DFT results

At the r²SCAN level, Ag2Au3 [I4/mmm] shows a zz component of the Ag electric-field-gradient tensor in its principal axis system of -2.32 ×10²¹ V/m² and an asymmetry parameter η of the Ag EFG tensor of 0.00. At the r²SCAN level, Hf$_5$In$_3$P [P6$_3$/mcm, #193] shows a zz component of the In electric-field-gradient tensor in its principal axis system of 8.66 ×10²¹ V/m², an asymmetry parameter η of the In EFG tensor of 0.64, an In quadrupolar coupling magnitude of 162 MHz, a highest nuclear quadrupole resonance frequency of indium of 26.0 MHz, a zz component of the P electric-field-gradient tensor in its principal axis system of 0.99 ×10²¹ V/m² and an asymmetry parameter η of the P EFG tensor of 0.00.